Calculated properties

Compound	Case	Theory	Remark	Result
amorphous In-Ga oxide (In:Ga = 2:1)	O atom (bonded to 1 In and 2 Ga; 2.88 Å from the defect) at an O vacancy (charge 0; the missing O was bonded to 2 In and 2 Ga; nearest metals In at 1.7 Å, Ga at 1.7 Å, In at 2.1 Å, Ga at 2.9 Å and Ga at 3.6 Å)	DFT-r2SCAN	such values missed their lab check; a learned potential made the glass; includes a lasting rearrangement of the glass	C_Q(¹⁷O) 4.97 MHz; asymmetry parameter of the nuclear quadrupole interaction 0.36
Ga-Zn-O in the amorphous phase (Ga:Zn at. ratio 5:1)	O atom (bonded to 2 Ga; to 3 Ga without the defect; 3.76 Å from the defect) at interstitial H (charge -1; as a hydroxyl; nearest metals Ga at 2.4 Å, Ga at 2.5 Å, Ga at 2.8 Å, Ga at 3.0 Å and Ga at 3.2 Å)	LAK on r²SCAN geometries	such values missed their lab check; a learned potential made the glass; metals trap two of the electrons; includes a lasting rearrangement of the glass	C_Q(¹⁷O) -5.63 MHz
amorphous indium gallium zinc oxide with an atomic ratio of In:Ga:Zn = 2:3:1	O atom (bonded to 1 In and 2 Ga; 3.98 Å from the defect) at an O vacancy (charge 0; the missing O was bonded to 2 In and 2 Ga; nearest metals Ga at 1.6 Å, In at 2.0 Å, In at 2.2 Å, Ga at 2.2 Å and Zn at 3.5 Å)	HSE06 on r²SCAN geometries	such values missed their lab check; a learned potential made the glass	C_Q(¹⁷O) 4.89 MHz
amorphous indium gallium zinc oxide with an atomic ratio of In:Ga:Zn = 1:1:2	O atom (bonded to 1 Ga and 2 Zn; 2.88 Å from the defect) at an O vacancy holding two H (charge +2; as one H on metal and a hydroxyl; the missing O was bonded to 2 In and 2 Zn; nearest metals Zn at 1.9 Å, In at 2.2 Å, In at 2.5 Å, Zn at 2.6 Å and Ga at 3.3 Å)	HSE06 on r²SCAN geometries	such values missed their lab check; a learned potential made the glass	C_Q(¹⁷O) 4.53 MHz
amorphous In-Zn oxide (In:Zn = 1:2)	O atom (of a hydroxyl; neighbours Zn at 2.05 Å (which has 4 O), In at 2.14 Å (5 O); H at 0.965 Å; 0.97 Å from the defect) at interstitial H (charge -1; as a hydroxyl; nearest metals Zn at 2.7 Å, In at 2.7 Å, Zn at 2.8 Å, Zn at 3.1 Å and Zn at 3.1 Å)	HSE06 on r²SCAN geometries	such values missed their lab check; a learned potential made the glass; it may ionize in a larger cell; metals trap two of the electrons, and in HSE06 such forms are almost never as stable as charge +1; includes a lasting rearrangement of the glass	C_Q(¹⁷O) -7.06 MHz; asymmetry parameter of the nuclear quadrupole interaction 0.88
In-Zn-O in the amorphous phase (In:Zn at. ratio 2:1)	O atom (bonded to 3 In and 1 Zn; 2.94 Å from the defect) at an O vacancy holding one H (charge +1; as H on metal; the missing O was bonded to 3 In and 1 Zn; nearest metals In at 2.1 Å, In at 2.2 Å, In at 2.5 Å, Zn at 2.7 Å and In at 3.6 Å)	DFT-r2SCAN	such values missed their lab check; a learned potential made the glass; includes a lasting rearrangement of the glass	C_Q(¹⁷O) 1.66 MHz; asymmetry parameter of the nuclear quadrupole interaction 0.09
In-Ga-O in the amorphous phase (In:Ga at. ratio 1:5)	O atom (bonded to 3 Ga; 3.25 Å from the defect) at an O vacancy with one H 2.9 Å away (charge -1; as H on metal; the missing O was bonded to 4 Ga; the metals nearest to the vacant site are Ga at 1.4 Å, Ga at 1.5 Å, Ga at 2.4 Å, Ga at 3.5 Å and Ga at 3.8 Å)	HSE06 on r²SCAN geometries	such values missed their lab check; a learned potential made the glass; metals trap two of the electrons, and in HSE06 such forms are almost never as stable as charge +1	C_Q(¹⁷O) 6.29 MHz
Ga-Zn-O in the amorphous phase (Ga:Zn at. ratio 1:1)	O atom (bonded to 1 Ga and 3 Zn; 2.77 Å from the defect) at interstitial H (charge -1; as H on metal; nearest metals Zn at 1.7 Å, Zn at 1.8 Å, Zn at 2.3 Å, Zn at 2.4 Å and Zn at 2.7 Å)	DFT-r2SCAN	such values missed their lab check; a learned potential made the glass; usually not the lowest form at this charge; includes a lasting rearrangement of the glass	C_Q(¹⁷O) 3.50 MHz; asymmetry parameter of the nuclear quadrupole interaction 0.50